Simulation summary

Fe3NiO4 (space group Pmmm), +2% biaxial strain in the (001) plane by PBEsol => d$_{max}$ from O to its first coordination shell 2.157 Å, strain along the (001) plane normal -3.622 %
orthorhombic TiBaO$_{3}$, +1.5% uniaxial deformation along [001] by PBEsol => d$_{max}$ from O to its first coordination shell 1.980 Å, average transverse strain -0.185 %
TaYLi$_{4}$O$_{6}$ (space group C2), +1.6% uniaxial deformation along [100] by PBEsol => d$_{max}$ from O to its first coordination shell 2.454 Å, average transverse strain -0.303 %
Zn$_{5}$CdO$_{6}$ (space group Cm), +1.6% uniaxial deformation along [001] by PBEsol => d$_{max}$ from O to its first coordination shell 2.176 Å, average transverse strain -0.639 %